Relaxed structures from a DFT study of interstitial H near the interface of HfO2 on Ge(001)

They can include metastable forms and reference structures, such as a clean host or a free molecule. Learned potentials proposed many of the starting structures, and made any amorphous part.

A periodic cell (Ge88H5Hf37O86, charge -1), relaxed in r2SCAN:
216
Lattice="11.3521 0 0 0 11.3521 0 -0.0988 -0.4446 27.7928" pbc="T T T"
Ge 11.082 8.805 0.411
Ge 0.433 2.455 0.521
Ge 5.917 7.928 0.488
Ge 2.713 -0.006 0.615
Ge 8.189 5.472 0.566
Ge 5.157 3.225 0.724
Ge 8.746 11.328 0.675
Ge 3.349 4.982 0.751
Ge 9.863 7.007 1.657
Ge 7.103 9.775 1.734
Ge 4.232 1.346 1.96
Ge 10.096 1.407 2.049
Ge 1.503 4.07 2.022
Ge 4.255 6.898 1.973
Ge 1.303 9.887 1.971
Ge 6.941 4.124 2.119
Ge 11.311 5.604 3.179
Ge 8.509 8.391 3.244
Ge 5.691 11.202 3.228
Ge 2.791 8.41 3.269
Ge 8.519 2.75 3.374
Ge 2.815 2.645 3.495
Ge 5.641 5.606 3.529
Ge 0.007 11.266 3.502
Ge 7.095 1.257 4.712
Ge 9.923 4.231 4.735
Ge 1.375 6.974 4.68
Ge 4.239 9.836 4.701
Ge 4.215 4.129 4.849
Ge 7.103 7.061 4.797
Ge 9.872 9.8 4.76
Ge 1.41 1.304 4.925
Ge 11.325 8.388 6.13
Ge 5.69 2.696 6.161
Ge 11.312 2.792 6.209
Ge 2.768 5.58 6.165
Ge 8.509 5.628 6.187
Ge 5.644 8.452 6.18
Ge 2.861 11.219 6.228
Ge 8.474 11.234 6.176
Ge 4.278 1.318 7.618
Ge 9.876 1.338 7.588
Ge 1.384 4.204 7.631
Ge 7.08 4.163 7.563
Ge 4.189 7.011 7.569
Ge 9.925 7.026 7.615
Ge 1.377 9.8 7.571
Ge 7.062 9.857 7.616
Ge 5.665 -0.098 9.047
Ge 11.315 -0.105 8.971
Ge 2.837 2.766 8.995
Ge 8.493 2.789 9.012
Ge 5.618 5.574 8.959
Ge 11.317 5.616 9.042
Ge 2.757 8.397 9.012
Ge 8.516 8.47 9.023
Ge 1.383 1.332 10.347
Ge 7.05 7.017 10.331
Ge 7.09 1.357 10.414
Ge 4.174 9.831 10.387
Ge 4.214 4.199 10.455
Ge 9.927 4.194 10.454
Ge 1.321 7.046 10.498
Ge 9.934 9.881 10.5
Ge 5.59 8.378 11.733
Ge 2.76 -0.075 11.776
Ge 0.023 2.726 11.815
Ge 5.655 2.736 11.822
Ge 8.481 5.682 11.783
Ge 8.554 0.034 11.872
Ge 2.71 5.584 11.864
Ge -0.04 8.476 12.019
Ge 6.983 9.937 13.022
Ge 7.22 4.084 13.134
Ge 4.141 1.358 13.186
Ge 4.164 6.978 13.211
Ge 1.303 4.191 13.327
Ge 10.009 1.402 13.377
Ge 9.823 7.031 13.405
Ge 1.44 9.959 13.387
Ge 5.794 5.571 14.328
Ge 5.482 -0.184 14.477
Ge 8.018 8.374 14.522
Ge 9.066 3.32 14.592
Ge 10.77 5.119 14.573
O 6.685 7.135 14.64
Ge 3.195 8.757 14.602
Ge 2.639 2.604 14.673
Ge 0.229 0.218 14.879
O 4.392 9.976 15.271
O 1.471 1.433 15.49
H 6.309 0.512 15.568
H 11.235 5.362 16.006
O 3.579 2.82 16.109
O 5.793 5.184 16.05
O 7.446 8.935 16.105
O 2.664 8.336 16.165
O 8.643 3.03 16.273
O 10.797 -0.222 16.356
O 3.054 5.54 16.402
O 8.42 5.968 16.613
Hf 6.529 7.108 16.842
O 0.367 7.986 17.241
O 4.884 7.929 17.349
O 4.238 0.558 17.411
O 9.64 8.854 17.351
O 2.026 10.61 17.354
O 8.06 0.519 17.523
O 5.799 3.015 17.522
Hf 7.538 4.212 17.532
Hf 2.04 6.881 17.524
Hf 3.997 4.286 17.588
Hf 2.382 1.267 17.684
Hf 3.951 9.682 17.69
Hf 9.899 6.937 17.949
Hf 0.162 9.882 17.935
Hf 6.133 1.069 17.982
O 0.283 5.693 17.982
Hf 8.036 9.839 18.024
O 6.009 10.288 17.954
O 2.133 3.27 18.09
O 5.966 5.556 18.42
Hf 9.713 1.448 18.516
O 7.648 7.737 18.496
O 0.445 1.025 18.59
O 2.565 8.32 18.845
O 10.492 3.327 18.894
O 8.035 2.727 18.965
O 8.549 5.311 18.974
O 2.814 5.555 18.968
O 9.807 10.714 18.983
Hf 0.852 4.262 19.303
O 2.84 1.106 19.749
O 4.059 10.067 19.719
O 10.34 7.524 19.803
O 5.785 0.928 19.912
O 4.247 3.683 19.87
Hf 6.901 6.452 19.929
O 0.854 10.129 19.896
O 7.636 10.146 20.048
H 10.387 5.285 20.414
Hf 9.081 3.878 20.457
Hf 1.003 0.785 20.635
O 9.901 1.371 20.587
O 5.985 8.131 20.553
O 1.23 2.841 20.836
Hf 2.528 9.083 20.751
Hf 5.768 10.24 20.785
Hf 4.399 2.018 20.897
Hf 3.432 5.372 20.897
O 1.181 5.483 21.071
Hf 9.327 10.554 21.054
O 7.887 5.337 21.305
O 3.36 7.288 21.395
O 5.402 5.733 21.454
Hf 10.897 6.896 21.568
O 10.424 3.649 21.982
O 9.484 8.791 21.959
O 2.011 10.836 22.014
O 0.905 8.314 22.113
O 4.152 9.487 22.15
O 8.031 2.975 22.165
O 10.903 -0.089 22.294
O 5.379 0.327 22.328
O 8.221 0.207 22.397
O 5.316 3.133 22.447
Hf 5.171 7.696 22.41
O 3.203 1.749 22.518
O 3.005 4.41 22.603
Hf 0.984 3.853 22.671
O 6.712 9.27 22.729
Hf 9.697 1.853 22.799
Hf 6.766 4.463 22.762
O 9.543 6.554 23.075
O 6.819 6.697 23.339
Hf 3.6 -0.137 23.364
Hf 0.561 9.862 23.41
O 0.406 2.019 23.473
Hf 8.384 8.25 23.621
O 0.335 5.486 23.755
Hf 6.752 -0.138 23.886
Hf 3.906 3.171 23.978
O 2.379 9.823 24.343
O 4.673 7.455 24.361
O 9.677 3.375 24.481
O 10.314 9.081 24.453
O 9.159 0.976 24.636
O 1.954 3.656 24.73
O 7.572 4.547 24.703
O 5.074 4.692 24.678
O 4.971 10.408 24.691
O 6.595 1.7 24.812
Hf 9.645 5.43 24.755
O 7.939 9.882 24.926
O 3.154 1.35 24.956
O 0.25 -0.123 25.133
Hf 1.182 1.696 25.292
Hf 6.223 6.296 25.275
O 8.278 6.967 25.355
Hf 1.417 5.628 25.536
Hf 8.208 2.577 25.595
Hf 3.669 8.801 25.551
Hf 9.69 10.654 25.612
O 2.209 7.411 25.661
O 10.954 5.717 26.254
O 5.291 7.786 26.647
O -0.081 2.502 26.697
H 0.337 8.028 26.899
O 8.477 0.513 27.013
O 2.6 4.891 26.994
H 5.518 2.415 27.096
O 8.521 3.842 27.16
O 3.364 9.848 27.265
O 1.574 0.826 27.619
O 6.781 6.049 27.58
O 9.867 9.735 27.603

A periodic cell (Ge88H5Hf37O86, charge -1), relaxed in r2SCAN:
216
Lattice="11.3521 0 0 0 11.3521 0 -0.0988 -0.4446 27.7928" pbc="T T T"
Ge 11.081 8.837 0.362
Ge 8.194 5.532 0.494
Ge 5.88 7.974 0.484
Ge 2.729 0.029 0.621
Ge 8.745 0.012 0.64
Ge 0.421 2.497 0.584
Ge 5.143 3.255 0.658
Ge 3.329 5.041 0.716
Ge 9.873 7.041 1.627
Ge 7.105 9.809 1.71
Ge 4.255 1.384 1.945
Ge 1.312 9.896 1.938
Ge 1.533 4.103 2.04
Ge 6.978 4.116 2.029
Ge 4.261 6.917 1.978
Ge 10.099 1.4 2.058
Ge 11.323 5.634 3.162
Ge 8.525 8.42 3.216
Ge 5.708 11.231 3.211
Ge 2.794 8.426 3.259
Ge 8.528 2.762 3.353
Ge 2.848 2.668 3.493
Ge 5.696 5.609 3.473
Ge 0.032 11.263 3.491
Ge 7.115 1.271 4.701
Ge 9.943 4.244 4.71
Ge 1.389 6.989 4.672
Ge 9.9 9.801 4.749
Ge 4.257 9.853 4.678
Ge 4.271 4.145 4.821
Ge 7.137 7.067 4.766
Ge 1.439 1.309 4.905
Ge 2.812 5.591 6.132
Ge -0.004 8.391 6.131
Ge 5.673 8.46 6.146
Ge 5.72 2.707 6.154
Ge -0.013 2.799 6.181
Ge 8.539 5.638 6.171
Ge 2.889 11.227 6.217
Ge 8.506 11.243 6.154
Ge 4.229 7.018 7.542
Ge 4.311 1.323 7.609
Ge 9.913 1.339 7.566
Ge 1.431 4.202 7.593
Ge 7.116 4.167 7.551
Ge 9.957 7.02 7.615
Ge 1.416 9.797 7.563
Ge 7.099 9.859 7.588
Ge 5.654 5.583 8.939
Ge -0.003 -0.109 8.951
Ge 5.712 -0.094 9.027
Ge 2.869 2.769 8.983
Ge 8.531 2.783 8.994
Ge 0.021 5.602 9.019
Ge 2.812 8.396 9
Ge 8.542 8.471 9.01
Ge 1.424 1.316 10.328
Ge 7.08 7.016 10.325
Ge 7.132 1.355 10.41
Ge 4.252 4.21 10.436
Ge 9.987 4.167 10.423
Ge 4.244 9.824 10.373
Ge 1.384 7.027 10.475
Ge 9.967 9.879 10.48
Ge 2.825 -0.086 11.742
Ge 8.554 5.674 11.728
Ge 0.051 2.679 11.806
Ge 5.697 2.758 11.803
Ge 5.64 8.378 11.758
Ge 8.595 0.025 11.873
Ge 2.759 5.572 11.876
Ge 0.019 8.462 11.966
Ge 7.302 4.094 13.094
Ge 7.065 9.911 13.058
Ge 4.182 1.368 13.154
Ge 4.206 6.976 13.241
Ge 1.335 4.143 13.295
Ge 9.912 6.997 13.346
Ge 1.508 9.922 13.325
Ge 10.064 1.344 13.405
Ge 5.922 5.634 14.273
Ge 5.527 -0.169 14.429
Ge 10.824 5.09 14.537
Ge 8.204 8.362 14.528
Ge 9.122 3.294 14.572
Ge 3.204 8.741 14.636
Ge 2.642 2.554 14.659
O 6.776 7.225 14.663
Ge 0.292 0.08 14.88
O 4.385 10.024 15.216
O 1.506 1.342 15.49
H 6.341 0.487 15.554
O 5.877 5.188 15.979
H 11.274 5.332 15.968
O 3.552 2.872 16.091
O 2.582 8.482 16.227
O 7.986 8.821 16.225
O 8.67 3.019 16.258
O 10.9 10.785 16.293
O 3.024 5.673 16.368
O 8.472 5.95 16.636
Hf 6.562 7.113 16.829
O 0.008 7.938 17
O 4.963 8.104 17.142
O 4.321 0.563 17.318
Hf 7.47 4.184 17.44
Hf 1.825 6.93 17.43
O 8.048 0.498 17.478
O 5.753 3.041 17.492
O 2.075 10.659 17.542
Hf 3.951 4.401 17.562
Hf 4.021 9.839 17.581
Hf 2.412 1.334 17.694
O 0.247 5.653 17.827
Hf 6.195 1.129 17.994
Hf 0.232 9.721 18.044
O 2.157 3.357 18.055
Hf 8.145 9.808 18.142
Hf 9.822 6.705 18.166
O 6.078 10.302 18.202
O 5.82 5.636 18.322
O 0.48 1.2 18.52
Hf 9.711 1.526 18.486
O 7.568 7.715 18.494
O 9.838 8.581 18.846
O 9.854 10.853 18.752
O 8.009 2.724 18.921
O 10.467 3.446 18.95
O 8.313 5.261 18.931
O 2.762 5.674 18.909
O 1.83 8.339 18.914
Hf 0.877 4.347 19.291
O 3.931 9.886 19.592
O 2.895 1.127 19.708
O 5.722 0.995 19.886
O 4.276 3.773 19.851
Hf 6.756 6.447 19.908
O 10.299 6.042 20.14
O 0.524 10.226 20.091
O 7.738 10.18 20.103
Hf 9.075 4.022 20.429
O 9.967 1.285 20.51
O 5.933 8.168 20.48
Hf 1 0.904 20.589
Hf 5.736 10.254 20.601
O 1.499 2.996 20.692
Hf 2.391 9.106 20.783
Hf 4.372 2.111 20.917
Hf 3.383 5.401 20.887
Hf 9.572 10.398 20.942
O 1.259 5.477 21.049
O 7.879 5.474 21.289
O 3.338 7.349 21.316
O 5.372 5.781 21.446
O 10.515 3.843 21.855
Hf 11.05 6.648 21.944
O 9.498 8.587 21.891
H 0.251 1.821 21.972
O 8.081 3.032 21.985
O 4.133 9.55 22.05
O 1.97 10.864 21.997
O 5.362 0.357 22.226
O 0.883 8.291 22.177
O 8.311 0.162 22.301
Hf 5.151 7.773 22.379
O 10.786 -0.188 22.48
O 3.115 1.807 22.504
O 5.334 3.183 22.5
Hf 1.073 3.686 22.615
O 3.054 4.421 22.611
Hf 9.781 1.825 22.695
Hf 6.816 4.493 22.695
O 6.71 9.262 22.656
Hf 3.611 -0.092 23.322
O 9.552 6.435 23.329
O 6.769 6.717 23.344
O 0.608 5.537 23.52
Hf 0.565 9.865 23.486
Hf 8.378 8.207 23.596
Hf 6.824 -0.15 23.694
O 0.207 2.22 23.878
Hf 3.91 3.208 24.062
O 4.606 7.485 24.31
O 2.404 9.912 24.335
O 9.428 3.428 24.363
O 10.306 9.045 24.466
O 9.141 0.974 24.577
O 4.981 10.395 24.601
O 6.573 1.666 24.707
O 7.313 4.555 24.681
O 2.013 3.672 24.797
O 7.936 9.871 24.842
O 3.198 1.365 24.952
O 4.818 4.736 24.98
Hf 9.377 5.383 25.031
O 0.257 -0.133 25.218
Hf 6.072 6.306 25.271
Hf 1.217 1.7 25.438
Hf 1.453 5.687 25.422
Hf 8.143 2.489 25.541
O 8.126 6.978 25.45
Hf 3.682 8.877 25.52
O 2.18 7.505 25.577
Hf 9.668 10.66 25.561
O 10.988 5.75 26.134
O 5.227 7.815 26.647
O 11.233 2.546 26.775
H 0.326 8.057 26.843
O 8.583 4.116 26.909
O 8.463 0.568 26.982
H 5.517 2.401 27.043
O 2.475 5.077 27.056
O 3.374 9.92 27.241
O 6.706 6.073 27.625
O 9.843 9.762 27.568
O 1.59 0.891 27.662

A periodic cell (Ge88H5Hf37O86, charge +1), relaxed in r2SCAN:
216
Lattice="11.3521 0 0 0 11.3521 0 -0.0988 -0.4446 27.7928" pbc="T T T"
Ge 0.32 2.46 0.545
Ge 5.818 7.963 0.548
Ge 11.125 8.732 0.529
Ge 2.606 0.078 0.634
Ge 5.083 3.259 0.638
Ge 3.241 5.029 0.592
Ge 8.106 5.559 0.619
Ge 8.802 11.233 0.761
Ge 9.807 7.026 1.743
Ge 7.06 9.776 1.755
Ge 4.189 1.393 1.927
Ge 1.448 4.115 1.955
Ge 4.153 6.886 1.954
Ge 1.3 9.908 2.027
Ge 10.073 1.385 2.126
Ge 6.888 4.087 2.073
Ge 11.278 5.606 3.193
Ge 5.649 11.24 3.207
Ge 2.766 8.414 3.303
Ge 8.464 8.418 3.29
Ge 2.774 2.693 3.449
Ge 8.468 2.743 3.384
Ge 5.596 5.6 3.48
Ge 0.002 11.263 3.565
Ge 7.053 1.257 4.719
Ge 9.901 4.224 4.731
Ge 1.342 6.977 4.694
Ge 4.234 9.849 4.696
Ge 4.187 4.138 4.825
Ge 7.063 7.045 4.784
Ge 9.849 9.804 4.796
Ge 1.42 1.333 4.92
Ge 5.659 2.708 6.15
Ge 11.307 8.385 6.149
Ge 11.307 2.797 6.201
Ge 2.76 5.587 6.156
Ge 8.493 5.629 6.175
Ge 5.639 8.461 6.17
Ge 2.865 11.238 6.22
Ge 8.45 11.243 6.183
Ge 7.071 4.161 7.544
Ge 4.192 7.016 7.545
Ge 4.28 1.325 7.622
Ge 9.877 1.338 7.569
Ge 1.389 4.201 7.622
Ge 9.913 7.015 7.623
Ge 1.386 9.804 7.556
Ge 7.059 9.852 7.622
Ge 11.315 -0.111 8.943
Ge 5.628 5.588 8.933
Ge 5.678 -0.084 9.046
Ge 2.843 2.768 8.998
Ge 8.501 2.789 8.98
Ge -0.019 5.608 9.033
Ge 2.784 8.405 8.987
Ge 8.512 8.463 9.031
Ge 1.391 1.306 10.321
Ge 7.055 6.998 10.339
Ge 7.126 1.364 10.402
Ge 4.243 4.218 10.432
Ge 9.943 4.168 10.424
Ge 4.208 9.823 10.374
Ge 1.366 7.043 10.461
Ge 9.95 9.877 10.481
Ge 2.768 -0.109 11.742
Ge 5.627 8.392 11.746
Ge 0.031 2.69 11.781
Ge 5.709 2.777 11.79
Ge 8.521 5.657 11.759
Ge 8.58 0.03 11.864
Ge 2.758 5.603 11.851
Ge 0.004 8.463 11.959
Ge 7.046 9.924 13.048
Ge 4.186 1.355 13.062
Ge 7.266 4.099 13.165
Ge 1.32 4.18 13.238
Ge 4.181 7.025 13.227
Ge 9.9 7.015 13.333
Ge 10.048 1.361 13.383
Ge 1.45 9.916 13.363
Ge 5.902 5.716 14.264
Ge 5.505 -0.148 14.388
Ge 2.666 2.579 14.5
Ge 10.836 5.117 14.519
Ge 8.23 8.419 14.525
Ge 9.161 3.303 14.578
O 6.849 7.231 14.696
Ge 3.169 8.752 14.659
Ge 0.263 0.13 14.891
O 4.366 10.045 15.203
O 1.567 1.351 15.356
H 6.324 0.531 15.486
O 3.54 2.854 15.982
O 5.826 5.299 15.982
H 11.288 5.325 15.953
O 2.994 5.585 16.156
O 8.884 2.965 16.326
O 2.623 8.453 16.288
O 8.071 8.813 16.258
O 10.926 10.953 16.422
O 8.539 5.898 16.684
Hf 6.698 7.151 16.851
O 0.105 7.794 16.938
O 5.099 8.152 17.128
O 8.097 0.417 17.229
O 4.464 0.617 17.263
O 5.848 3.069 17.332
Hf 2.56 1.463 17.444
Hf 4.179 4.511 17.353
Hf 1.921 6.754 17.375
O 2.202 10.777 17.39
Hf 7.587 4.197 17.487
Hf 4.144 9.895 17.515
O 0.338 5.502 17.943
Hf 0.534 9.63 17.899
Hf 6.328 1.183 17.966
Hf 9.758 1.597 17.98
O 0.528 1.781 18.025
O 2.558 3.433 18.14
Hf 9.929 6.871 18.101
Hf 8.245 9.924 18.173
O 6.149 10.323 18.234
O 6.03 5.622 18.312
O 7.781 7.714 18.547
O 9.997 8.956 18.518
O 3.311 5.902 18.68
O 7.915 2.536 18.788
O 1.871 8.251 18.838
O 10.197 3.361 18.944
Hf 0.787 3.815 19.003
O 8.411 5.174 19.058
O 9.725 0.006 19.162
O 3.938 9.86 19.529
O 3.011 1.239 19.56
O 0.893 10.4 19.789
O 5.825 0.947 19.878
O 4.521 3.729 19.936
Hf 6.888 6.442 19.944
O 10.316 6.75 20.008
O 7.73 10.121 20.167
Hf 8.921 3.838 20.542
O 5.999 8.136 20.538
Hf 5.725 10.215 20.546
O 1.41 5.019 20.559
Hf 3.427 5.337 20.625
Hf 1.52 0.738 20.742
Hf 2.428 8.95 20.694
O 0.767 2.585 20.763
Hf 4.547 2.06 20.932
H 10.698 2.067 20.913
O 9.731 1.858 21.07
Hf 9.466 10.544 21.106
O 3.297 7.234 21.338
O 7.831 5.415 21.391
O 5.35 5.754 21.473
O 10.406 4.575 21.669
Hf 10.705 6.81 21.907
O 0.809 8.272 21.975
O 9.428 8.64 21.97
O 4.216 9.514 21.978
O 2.063 10.598 22.006
O 2.993 1.536 22.142
O 7.88 3.095 22.226
O 11.003 -0.236 22.292
O 5.408 0.33 22.28
Hf 0.879 3.99 22.424
O 2.936 4.253 22.38
Hf 5.097 7.717 22.377
O 8.343 0.129 22.529
O 5.22 3.052 22.691
Hf 6.6 4.579 22.817
O 6.708 9.253 22.84
Hf 9.278 1.877 23.088
Hf 3.602 -0.157 23.308
O 0.053 2.229 23.271
O 0.702 5.836 23.328
O 6.687 6.754 23.384
Hf 0.611 9.738 23.395
O 9.411 6.468 23.467
Hf 8.301 8.242 23.725
Hf 6.705 -0.252 23.857
Hf 3.64 3.308 23.977
O 2.487 9.714 24.21
O 4.546 7.566 24.336
O 10.361 8.954 24.467
O 9.437 3.465 24.571
O 1.639 3.718 24.563
O 2.829 1.405 24.675
O 7.373 1.55 24.699
O 4.948 10.563 24.732
O 7.181 4.715 24.752
O 4.64 4.815 24.77
O 9.848 1 24.911
O 8.067 9.97 24.951
O 0.471 -0.331 25.124
Hf 0.772 1.706 25.06
Hf 9.146 5.444 25.16
Hf 1.327 5.723 25.334
Hf 5.96 6.363 25.31
O 7.972 7.12 25.55
Hf 3.555 8.822 25.631
O 2.093 7.494 25.736
Hf 9.881 10.474 25.681
Hf 8.665 2.296 26.022
O 10.899 5.748 26.067
O 10.94 2.401 26.722
O 5.136 7.818 26.714
O 2.448 4.881 26.837
H 5.503 2.418 27.032
O 8.561 4.158 27.025
H 0.372 7.913 27.024
O 8.578 0.457 27.101
O 3.239 9.98 27.235
O 1.431 0.868 27.634
O 6.637 6.066 27.667
O 9.923 9.664 27.661

A periodic cell (Ge88H5Hf37O86, charge +1), relaxed in r2SCAN:
216
Lattice="11.3521 0 0 0 11.3521 0 -0.0988 -0.4446 27.7928" pbc="T T T"
Ge 0.387 2.431 0.503
Ge 8.218 5.494 0.537
Ge 5.929 7.908 0.5
Ge 11.159 8.732 0.498
Ge 2.684 0.054 0.612
Ge 5.166 3.214 0.65
Ge 3.355 4.983 0.613
Ge 8.844 11.258 0.696
Ge 9.864 7.002 1.704
Ge 7.121 9.767 1.713
Ge 4.242 1.368 1.933
Ge 1.503 4.099 1.921
Ge 4.24 6.876 1.928
Ge 6.98 4.075 2.041
Ge 1.351 9.895 1.994
Ge 10.127 1.377 2.087
Ge 11.333 5.593 3.168
Ge 5.704 11.212 3.195
Ge 2.826 8.402 3.269
Ge 8.52 8.404 3.255
Ge 2.817 2.681 3.436
Ge 8.532 2.73 3.368
Ge 5.676 5.587 3.453
Ge 0.051 11.25 3.531
Ge 7.105 1.247 4.701
Ge 9.952 4.218 4.717
Ge 1.396 6.971 4.668
Ge 4.276 9.836 4.684
Ge 4.243 4.135 4.799
Ge 7.114 7.045 4.768
Ge 9.899 9.794 4.77
Ge 1.454 1.324 4.904
Ge 5.702 2.7 6.134
Ge 2.81 5.586 6.136
Ge 0.001 8.377 6.131
Ge -0.007 2.789 6.193
Ge 8.536 5.624 6.162
Ge 5.678 8.452 6.161
Ge 2.899 11.229 6.208
Ge 8.499 11.234 6.165
Ge 7.103 4.162 7.538
Ge 4.223 7.019 7.546
Ge 4.31 1.325 7.61
Ge 9.908 1.337 7.567
Ge 1.429 4.201 7.601
Ge 9.948 7.016 7.61
Ge 1.419 9.799 7.553
Ge 7.098 9.853 7.605
Ge -0.008 -0.113 8.942
Ge 5.652 5.587 8.933
Ge 5.713 -0.082 9.031
Ge 2.872 2.775 8.988
Ge 8.522 2.787 8.985
Ge 0.01 5.601 9.015
Ge 2.812 8.407 9.002
Ge 8.538 8.463 9.02
Ge 1.413 1.322 10.313
Ge 7.068 7.013 10.338
Ge 7.133 1.37 10.415
Ge 4.262 4.223 10.439
Ge 9.964 4.179 10.42
Ge 4.245 9.844 10.377
Ge 1.377 7.028 10.461
Ge 9.961 9.882 10.476
Ge 2.819 -0.059 11.732
Ge 0.034 2.69 11.781
Ge 5.719 2.791 11.816
Ge 8.532 5.673 11.755
Ge 5.642 8.399 11.767
Ge 8.585 0.031 11.872
Ge 2.762 5.59 11.869
Ge 0.008 8.455 11.944
Ge 4.201 1.396 13.132
Ge 7.066 9.925 13.084
Ge 7.28 4.128 13.179
Ge 4.185 7.019 13.245
Ge 1.336 4.141 13.259
Ge 9.896 7.016 13.343
Ge 1.481 9.932 13.271
Ge 10.045 1.369 13.387
Ge 5.897 5.713 14.319
Ge 5.512 -0.143 14.42
Ge 10.848 5.109 14.501
Ge 2.634 2.544 14.62
Ge 9.152 3.318 14.606
Ge 8.214 8.399 14.579
Ge 3.172 8.803 14.622
O 6.755 7.294 14.744
Ge 0.268 0.074 14.801
O 4.35 10.078 15.232
O 1.574 1.246 15.364
H 6.293 0.53 15.554
H 11.275 5.361 15.935
O 5.793 5.292 16.04
O 3.326 2.924 16.18
O 2.523 8.587 16.228
O 10.844 10.701 16.171
O 2.941 5.757 16.343
O 8.032 8.829 16.31
O 8.793 3.039 16.369
O 8.394 5.977 16.689
Hf 6.52 7.203 16.891
O 11.244 8.071 17.078
O 4.926 8.201 17.209
O 7.927 0.533 17.271
O 4.262 0.651 17.345
O 5.701 3.121 17.446
Hf 1.768 7.046 17.394
Hf 7.427 4.271 17.453
Hf 3.878 4.495 17.527
Hf 3.95 9.956 17.564
O 2.012 10.774 17.59
O 0.231 1.493 17.749
Hf 2.235 1.483 17.66
O 0.173 5.738 17.709
Hf 6.129 1.213 17.966
Hf 9.63 1.717 18.002
Hf 0.175 9.93 18.009
Hf 9.755 6.963 18.126
O 2.079 3.506 18.202
Hf 8.105 9.975 18.15
O 6.061 10.366 18.272
O 5.795 5.704 18.383
O 7.644 7.741 18.553
O 9.774 -0.178 18.736
O 7.909 2.662 18.889
O 2.75 5.85 18.865
O 1.752 8.451 18.898
O 10.346 3.469 19.003
O 8.269 5.222 19.014
O 9.823 8.877 18.966
Hf 0.69 4.534 19.195
O 3.908 9.952 19.587
O 2.623 1.231 19.742
O 4.175 3.801 19.8
O 5.632 1.027 19.879
O 10.355 6.347 19.94
Hf 6.776 6.445 19.963
O 0.5 10.508 20.067
O 7.765 10.313 20.153
Hf 8.9 3.883 20.465
O 5.992 8.188 20.537
H -0.035 2.706 20.59
Hf 5.737 10.277 20.576
O 0.925 2.915 20.725
Hf 2.414 9.073 20.727
Hf 4.25 2.105 20.808
Hf 3.347 5.456 20.784
O 10.211 1.411 20.893
Hf 9.689 10.349 20.866
O 1.237 5.474 20.974
Hf 1.045 0.827 21.185
O 3.339 7.374 21.315
O 7.768 5.339 21.358
O 5.304 5.763 21.476
O 10.389 4.369 21.767
Hf 10.84 6.718 21.839
O 9.488 8.508 21.851
O 0.85 8.241 21.998
O 4.228 9.552 22.016
O 8.021 2.947 22.103
O 2.036 10.655 22.095
O 5.445 0.309 22.296
O 2.998 1.603 22.325
O 2.894 4.247 22.381
Hf 5.153 7.757 22.411
O 8.416 0.026 22.465
O 5.205 3.034 22.485
O 10.936 10.934 22.473
Hf 0.851 4.024 22.628
Hf 9.493 1.658 22.809
Hf 6.644 4.434 22.802
O 6.748 9.195 22.803
O 0.363 1.965 23.11
Hf 3.677 -0.19 23.335
O 6.75 6.692 23.34
O 9.494 6.419 23.357
O 0.662 5.828 23.526
Hf 0.675 9.607 23.506
Hf 8.385 8.183 23.641
Hf 6.796 -0.264 23.797
Hf 3.687 3.188 23.899
O 2.575 9.652 24.239
O 4.588 7.452 24.335
O 9.694 3.408 24.428
O 10.392 8.86 24.488
O 1.683 3.658 24.598
O 4.863 4.669 24.577
O 7.332 1.522 24.69
O 7.377 4.602 24.679
O 5.03 10.484 24.72
O 9.903 0.946 24.765
O 2.927 1.361 24.793
O 8.106 9.898 24.899
Hf 0.886 1.594 25.089
Hf 9.319 5.383 25.054
O 0.525 10.942 25.194
Hf 6.093 6.274 25.252
Hf 1.4 5.695 25.462
O 8.084 7.023 25.462
Hf 3.677 8.781 25.645
Hf 9.881 10.453 25.638
Hf 8.742 2.293 25.825
O 2.173 7.469 25.794
O 10.963 5.698 26.176
O 11.03 2.331 26.664
O 5.275 7.761 26.656
O 2.657 4.823 26.81
O 8.666 4.094 26.943
O 8.677 0.454 27.006
H 5.543 2.384 27.029
H 0.412 7.932 26.994
O 3.356 9.94 27.246
O 1.528 0.856 27.596
O 6.735 6.002 27.606
O 9.948 9.651 27.628
